Calculations on Ca2PdTiO6 [P21/c] with r²SCAN yield a volume per atom of 11 Å³ per atom. With r²SCAN, we obtain for NaBe2F5 [C2/c] a volume per atom of 9 Å³ per atom. With vdW-DF-cx, we obtain for KBaTeBr [P3m1] a volume per atom of 41 Å³ per atom. With HSE, we obtain for Ag7(PO4)Te2 [R3] a volume per atom of 23 Å³ per atom. With r²SCAN, we obtain for Hg2GeF6 [R3m] a volume per atom of 20 Å³ per atom. Calculations on LiIrS2 [R-3m] with r2SCAN+rVV10 yield a volume per atom of 16 Å³ per atom. With r²SCAN, we obtain for Hf2FeH2 [I4/mmm] a volume per atom of 12 Å³ per atom. With HSE, we obtain for KBiTi2O6 [C2/m] a volume per atom of 17 Å³ per atom. Calculations on WTe2Br [Pmmn] with r2SCAN+rVV10 yield a volume per atom of 26 Å³ per atom. With r2SCAN+rVV10, we obtain for Na2CS3 [C2/c] a volume per atom of 25 Å³ per atom. Calculations on ThC4 [C2/m] with r²SCAN yield a volume per atom of 12 Å³ per atom. With r2SCAN+rVV10, we obtain for Cs2Pt3Te4 [Fmmm] a volume per atom of 33 Å³ per atom. With r²SCAN, we obtain for Li2PdZn [Fm-3m] a volume per atom of 13 Å³ per atom. Calculations on Hg3ScOF7 [P3m1] with r2SCAN+D4 yield a volume per atom of 15 Å³ per atom. With r2SCAN+rVV10, we obtain for Na3H3TeSe2 [P3m1] a volume per atom of 20 Å³ per atom. Calculations on ZrNiSiAs [P4/nmm] with r²SCAN yield a volume per atom of 16 Å³ per atom.